Computed values

formula, symmetry, system, functional, remark, surface energy γ [J/m^2], measured
marcasite-type RuP2, Pnnm, "(100) surface, 10.2 Å film", GGA-PBEsol, -, 2.74, -
Fe2Co, Fmmm, "(100) surface, 4.2 Å film", MEAM (force field), -, 2.39, -
CoCu, P-6m2, "(11-20) surface, 6.1 Å film", GGA-PBEsol, -, 2.33, -
orthorhombic Nb2AsP, Imm2, "(010) surface plane, 3.4 Å thick", CHGNet 0.3.0 (machine-learned potential), -, 1.40, -
delta-tungsten mononitride, -, "(11-20) surface plane, 7.1 Å thick", GGA-PBEsol, -, 2.14, -
monoclinic AgCuAl, C2/m, "(100) surface plane, 6.6 Å thick", PET-OMat-S (machine-learned potential), -, 1.10, -
GaSe, P63/mmc, "(11-20) surface, 7.7 Å film", rSCAN, doubtful: it includes the strain energy of another functional's geometry, 0.10, -
Sn2Si3C2Ge3, R3m, "(11-20) surface, 7.5 Å film", GGA-PBEsol, -, 0.64, -
β-gallium sesquioxide, -, "(100) surface plane, 6.1 Å thick", SevenNet-l3i5 (machine-learned potential), -, 0.40, -
Li3As, P6/mmm, "(11-20) surface, 6.8 Å film", r2SCAN+D3(BJ), doubtful: it includes the strain energy of another functional's geometry, 0.69, -
NiAs-type BiNi, P63/mmc, "(10-10) surface, 3.6 Å film", GGA-PBE, doubtful: it includes the strain energy of another functional's geometry, 0.61, -
C54-titanium disilicide, -, "(001) surface plane, 8.5 Å thick", r²SCAN, doubtful: it includes the strain energy of another functional's geometry, 2.02, -
tetragonal PbSn4Se5, I4/mmm, "(100) surface plane, 4.3 Å thick", r²SCAN, doubtful: it includes the strain energy of another functional's geometry, 0.17, -
tetragonal SrPd2Ge2, I4/mmm, "(100) surface plane, 4.4 Å thick", MACE-MPA-0 (machine-learned potential), -, 0.79, -
rhombohedral WSiC2, R3m, "(11-20) surface plane, 4.7 Å thick", GGA-PBEsol, doubtful: it includes the strain energy of another functional's geometry, 2.25, -
BaSrTiO4, I4mm, "(100) surface, 9.8 Å film", GGA-PBE, doubtful: it includes the strain energy of another functional's geometry, 0.87, -
monoclinic HfWO4, P2_1, "(100) surface plane, 9.8 Å thick", LAK, doubtful: it includes the strain energy of another functional's geometry, 1.39, -
CuPt-type InAlP2, -, "(11-20) surface plane, 4.0 Å thick", PBE+D3(BJ), doubtful: it includes the strain energy of another functional's geometry, 0.77, -
orthorhombic PdAuSn8, C222, "(010) surface plane, 11.5 Å thick", PET-OMat-S (machine-learned potential), -, 0.30, -
monoclinic CoNiGeSi, P2_1, "(100) surface plane, 13.5 Å thick", GGA-PBEsol, -, 1.12, -
monoclinic GaAl3PAs3, Cm, "(010) surface plane, 8.0 Å thick", PBEsol+D3(BJ), doubtful: it includes the strain energy of another functional's geometry, 1.08, -
alpha-quartz silicon(IV) oxide, -, "(0001) surface plane, 9.1 Å thick", GGA-PBE, doubtful: it includes the strain energy of another functional's geometry, 2.29, "SiO2 (quartz, P3121): mean surface energy = 0.78 J/m² (powder)"
trigonal LiNiO6I, P312, "(11-20) surface plane, 7.5 Å thick", vdW-DF2, doubtful: it includes the strain energy of another functional's geometry, 1.24, -
trigonal TaNbN2, P-3m1, "(10-10) surface plane, 10.0 Å thick", GGA-PBEsol, -, 2.35, -
orthorhombic germanium(IV) selenide (GeSe2), Fdd2, "(010) surface plane, 15.7 Å thick", GGA-PBEsol, -, 0.28, -
orthorhombic Zr2SiGe, Pmn2_1, "(100) surface plane, 5.7 Å thick", GGA-PBE, doubtful: it includes the strain energy of another functional's geometry, 1.61, -
RuNiSnSi, Pmn21, "(100) surface, 3.7 Å film", GGA-PBE, -, 1.22, -
monoclinic CuAl3, C2/m, "(010) surface plane, 8.4 Å thick", PET-OMat-S (machine-learned potential), -, 0.99, -
orthorhombic Al5P2As2Sb, Imm2, "(010) surface plane, 6.0 Å thick", PET-OMat-S (machine-learned potential), -, 0.73, -
L12-ordered CoPd3, -, "(111) surface plane, 4.5 Å thick", GGA-PBE, -, 1.36, -
Te, Pm-3m, "(111) surface, 14.5 Å film", MACE-MPA-0 (machine-learned potential), -, 0.27, -
A-type Y2O3, P-3m1, "(11-20) surface, 5.5 Å film", GGA-PBE, -, 1.47, "Y2O3 (cubic, Ia-3): mean surface energy = 1.66 J/m² (surface enthalpy)"